[PBE] ordered Ga0.5Al0.5Sb0.75As0.25 (space group R3m, no. 160), (11-20) face, film thickness 10.8 Å: mean distance to the nearest neighbour = 2.599 Å, distance between the film's outermost nuclei = 9.383 Å, shortest distance between two atoms = 2.440 Å